Computed values

formula, symmetry, method, V/N [Å³ per atom]
SrCaHgF6, Imm2, PBEsol, 14.5